[r²SCAN] orthorhombic Ba1 Ga1 H5 (Pmn21), (111) slab: surface energy γ = 0.3 J/m^2
[r²SCAN] orthorhombic Ga3 Ge1 Pr4 (Pmm2) (remark: 4f levels left out): theoretical band-gap energy = 0.0 eV
[r2SCAN+rVV10] CaSbS2I (C2/m): atomic volume = 28 A^3/atom
[HSE06+D3] trigonal Cr2 Mn1 O8 (P-3) (remark: the magnetic order is undecided): largest site-resolved magnetic moment = 2.51 μB, magnetization = 0.24 T, min(E_non-FM) − EFM = 0.0 meV per magnetic atom